1. BiCoIrO6 (P42nm), at 300 K: r2SCAN+U median free path (heat carriers) 59 nm, median speed (heat carriers) 2.8 km/s, median lifetime (heat carriers) 20 ps